Formula & Case & Functional & Remark & Result \\
\hline
gaseous GaMe2Cl & name: chlorodimethylgallium & PBE0-D3(BJ)//ωB97X-D3(BJ) & not checked against measurements & adiabatic ionization energy 9.27 eV; adiabatic electron affinity 0.43 eV; anion vertical detachment energy 1.45 eV \\
gaseous Rh(Me-amd)2 & name: bis(N,N'-dimethylacetamidinato)rhodium & ωB97M-V//ωB97X-D3(BJ) & not checked against measurements; a ground state's spin is unsure; spin-contaminated & adiabatic ionization energy 6.46 eV \\
gaseous MeSH & name: methanethiol & r²SCAN-D4//ωB97X-D3(BJ) & - & adiabatic ionization energy 9.18 eV \\
gaseous CH2OH & name: hydroxymethyl radical & B2GP-PLYP-D3(BJ)//ωB97X-D3(BJ) & - & adiabatic ionization energy 7.52 eV \\
gaseous Si2Br6 & name: hexabromodisilane & r²SCAN-D4//ωB97X-D3(BJ) & - & adiabatic ionization energy 9.06 eV \\
gaseous LaClBr & name: bromochlorolanthanum & ωB97M-V//ωB97X-D3(BJ) & not checked against measurements & adiabatic ionization energy 5.86 eV \\
gaseous SiH2(OAc) & name: (acetato)dihydridosilicon & ωB97M-V//ωB97X-D3(BJ) & not checked against measurements & adiabatic ionization energy 5.87 eV \\
gaseous RuF2Cl & name: chlorodifluororuthenium & PBE0-D3(BJ)//ωB97X-D3(BJ) & not checked against measurements; a ground state's spin is unsure & adiabatic ionization energy 10.20 eV \\
gaseous B(CH2Ph)Cl2 & name: (benzyl)dichloroborane & r²SCAN-D4//ωB97X-D3(BJ) & - & adiabatic ionization energy 8.46 eV \\
gaseous TaCl4(NEt2) & name: tetrachloro(diethylamido)tantalum & PBE0-D3(BJ)//ωB97X-D3(BJ) & not checked against measurements; the ion is at best metastable & adiabatic ionization energy 8.20 eV \\
gaseous AlCl3(AsH3) & name: (arsine)trichloroaluminium & CCSD(T)//ωB97X-D3(BJ) & not checked against measurements; DFT may falsely share the charge between the ion's pieces & adiabatic ionization energy (the cation is in loosely held pieces) 9.82 eV \\
gaseous Ga(NEt2) & name: (diethylamido)gallium & CCSD(T)//ωB97X-D3(BJ) & not checked against measurements & adiabatic ionization energy 7.36 eV \\